Simulation summary

Task: estimate the phonons alone in PBEsol, at 300 K result for the vanadium gold nitride V₂Au₃N (No. 164).
Answer: electron mean free path at 300 K 13.1 nm

Task: estimate the r2SCAN, from the elastic constants result for GeB₂O₅ (No. 5).
Answer: polycrystalline P-wave velocity VP 7.70 km s⁻¹, S-wave velocity VS of the polycrystalline aggregate 4.80 km s⁻¹ and Debye temperature θD calculated from elastic constants 727 K

Q: What does DFT-r2SCAN give for a (110)-oriented surface of silver gallium aluminum phosphide AgGaAlP₅ (No. 82)?
A: The E_surf is 0.99 J m-2.

Q: What does DFT-r2SCAN give for FeNiAs6 (Pn-3)?
A: The bulk elastic modulus is 119 GPa.